DFT results

* HgBe2In2Cl6 [P-1, no. 2]: r2SCAN+rVV10 quadrupole coupling size (In) 104 MHz, highest NQR line (In) 15.8 MHz